Task: estimate the r²SCAN with HSE06 band edges result for a F atom occupying an O lattice site (F<sub>O</sub>) in Y<sub>4</sub>Si<sub>2</sub>O<sub>7</sub>S<sub>3</sub> (I4<sub>1</sub>/amd, #141) (Wyck. 16h, x/a = 0, y/b = 0.02, z/c = 0.17, allowed chemical potentials that minimize the defect's E<sub>f</sub>).
Answer: formation energy with Fermi level in mid gap 0.58 eV